Calculated properties

PBEsol+DMFT gives NbAl5 in R32 a maximum PM-phase persistent d-shell moment of 0.083 μ_B, a maximum short-time (τ = 0) d-shell moment of 1.751 μ_B and an effective mass enhancement of 1.062.
PBEsol+DMFT predicts that orthorhombic Ba4 Bi1 Ni1 O8 in Cmmm (+4.5% [001] uniaxial strain) has a maximum PM-phase persistent d-shell moment of 0.702 μ_B, a maximum short-time (τ = 0) d-shell moment of 1.327 μ_B and an effective mass enhancement of 3.218.
PBEsol+DMFT predicts that trigonal S2 Se4 Ti1 W2 in P3m1 has a maximum PM-phase persistent d-shell moment of 0.078 μ_B, a maximum short-time (τ = 0) d-shell moment of 1.462 μ_B and an effective mass enhancement of 1.078.
PBEsol+DMFT predicts that orthorhombic N1 Ni2 in Pbcn (constrained to the Mn2N lattice) has a maximum PM-phase persistent d-shell moment of 0.144 μ_B, a maximum short-time (τ = 0) d-shell moment of 1.115 μ_B and an effective mass enhancement of 1.480.
PBEsol+DMFT gives cubic F3 Mn1 in Pm-3m a maximum PM-phase persistent d-shell moment of 3.897 μ_B and a maximum short-time (τ = 0) d-shell moment of 3.950 μ_B.
PBEsol+DMFT gives VCo3Pd2 in C2/m a maximum PM-phase persistent d-shell moment of 0.684 μ_B, a maximum short-time (τ = 0) d-shell moment of 1.945 μ_B and an effective mass enhancement of 1.970.
PBEsol+DMFT predicts that FePd4Co4 in C2/m has a maximum PM-phase persistent d-shell moment of 2.805 μ_B and a maximum short-time (τ = 0) d-shell moment of 2.945 μ_B.
PBEsol+DMFT gives rhombohedral Co5 Ir2 in R-3m (biaxially strained by +1.5% in the (0001) plane) a maximum PM-phase persistent d-shell moment of 0.876 μ_B, a maximum short-time (τ = 0) d-shell moment of 1.654 μ_B and an effective mass enhancement of 2.071.